Simulation summary

PBEsol run on CrPt₅ (#123) finished: formation energy = -0.1 eV/atom
PBEsol run on Cd₄Zn₄Te₃S₅ (#8) finished: formation energy = -0.5 eV/atom
vdW-DF-cx run on Sc₂As (#129) (remark: doubtful: it includes the strain energy of another functional's geometry) finished: formation energy = -1.0 eV/atom
r2SCAN run on Co7NiCu4 (P3m1) finished: formation energy = 0.0 eV/atom
r2SCAN run on BiYO₃ (#33) finished: formation energy = -2.6 eV/atom
r2SCAN+D3(BJ)-ATM run on Ti4AuAsN2 (P-6m2) finished: formation energy = -1.4 eV/atom
SevenNet-l3i5 (machine-learned potential) run on BaPd₂Ag₄ (#139) finished: formation energy = -0.2 eV/atom
HSE06 run on Mn₂Fe₅Al (#139) (remark: doubtful: it includes the strain energy of another functional's geometry) finished: formation energy = 0.5 eV/atom